Computed values

- Ba₂NiPtO₆ (space group Fm3̄m, No. 225): r2SCAN+U ⟨q_Bader⟩(Ba) 1.60 e, ⟨q_Bader⟩(Ni) 1.43 e, ⟨q_Bader⟩(Pt) 1.91 e, ⟨q_Bader⟩(O) -1.09 e
- Na₃Sc₃TeS₈ (space group R3̄m, No. 166): r2SCAN meta-GGA ⟨q_Bader⟩(Na) 0.87 e, ⟨q_Bader⟩(Sc) 1.89 e, ⟨q_Bader⟩(Te) 1.30 e, ⟨q_Bader⟩(S) -1.19 e
- Hf₂Zr₃Co₂ (space group C2/m, No. 12): r2SCAN meta-GGA ⟨q_Bader⟩(Hf) 0.64 e, ⟨q_Bader⟩(Zr) 0.88 e, ⟨q_Bader⟩(Co) -1.96 e
- C3H12Ga2N2Se7 (space group P21): r2SCAN+rVV10 ⟨q_Bader⟩(N) -1.13 e, ⟨q_Bader⟩(H) 0.26 e, ⟨q_Bader⟩(Ga) 1.06 e, ⟨q_Bader⟩(C) 0.19 e, ⟨q_Bader⟩(Se) -0.51 e
- ScMg₂Au₂Zn₂ (space group R3̄m, No. 166): r2SCAN meta-GGA ⟨q_Bader⟩(Sc) 1.56 e, ⟨q_Bader⟩(Mg) 1.51 e, ⟨q_Bader⟩(Au) -2.22 e, ⟨q_Bader⟩(Zn) -0.07 e
- BaSrHfZrO₆ (space group P2₁, No. 4): r2SCAN meta-GGA ⟨q_Bader⟩(Ba) 1.56 e, ⟨q_Bader⟩(Sr) 1.63 e, ⟨q_Bader⟩(Hf) 2.68 e, ⟨q_Bader⟩(Zr) 2.65 e, ⟨q_Bader⟩(O) -1.42 e
- ZrPtSb (space group Pnma, No. 62): r2SCAN meta-GGA ⟨q_Bader⟩(Zr) 1.59 e, ⟨q_Bader⟩(Pt) -1.46 e, ⟨q_Bader⟩(Sb) -0.13 e
- Bi₆PuO₁₂ (space group P1̄, No. 2): r2SCAN+U ⟨q_Bader⟩(Bi) 1.94 e, ⟨q_Bader⟩(Pu) 2.70 e, ⟨q_Bader⟩(O) -1.19 e
- GaSnSe₃ (space group Cmc2₁, No. 36): r2SCAN+rVV10 ⟨q_Bader⟩(Ga) 1.06 e, ⟨q_Bader⟩(Sn) 1.13 e, ⟨q_Bader⟩(Se) -0.73 e
- V₂MnPd₈ (space group C2/m, No. 12): r2SCAN meta-GGA ⟨q_Bader⟩(V) 1.22 e, ⟨q_Bader⟩(Mn) 0.95 e, ⟨q_Bader⟩(Pd) -0.42 e
- C₁₆H₁₄N₄ (space group P1̄, No. 2): r2SCAN+rVV10 ⟨q_Bader⟩(C) 0.23 e, ⟨q_Bader⟩(H) 0.12 e, ⟨q_Bader⟩(N) -1.34 e
- Fr₄CmO₄ (space group C2/m, No. 12): r2SCAN+rVV10 ⟨q_Bader⟩(Fr) 0.77 e, Bader partial charge averaged over Cm sites 2.20 e, ⟨q_Bader⟩(O) -1.32 e
- BSF (space group P2₁/m, No. 11): r2SCAN+rVV10 ⟨q_Bader⟩(B) 1.91 e, ⟨q_Bader⟩(S) -1.05 e, ⟨q_Bader⟩(F) -0.86 e
- Ti₄NbC₃N₂ (space group R3̄m, No. 166): r2SCAN meta-GGA ⟨q_Bader⟩(Ti) 1.84 e, ⟨q_Bader⟩(Nb) 1.81 e, ⟨q_Bader⟩(C) -1.88 e, ⟨q_Bader⟩(N) -1.76 e
- Sr3Rh6Bi5 (space group Pmmn): r2SCAN meta-GGA ⟨q_Bader⟩(Sr) 1.38 e, ⟨q_Bader⟩(Rh) -0.63 e, ⟨q_Bader⟩(Bi) -0.07 e
- Mg₂NF (space group I4₁/amd, No. 141): r2SCAN meta-GGA ⟨q_Bader⟩(Mg) 1.71 e, ⟨q_Bader⟩(N) -2.44 e, ⟨q_Bader⟩(F) -0.99 e